Computed values

1. TiMoGe4 [F222]: DFT-HSE06 electronic DOS in a window of about ±0.2 eV centered on the Fermi energy 0.260 states/eV per atom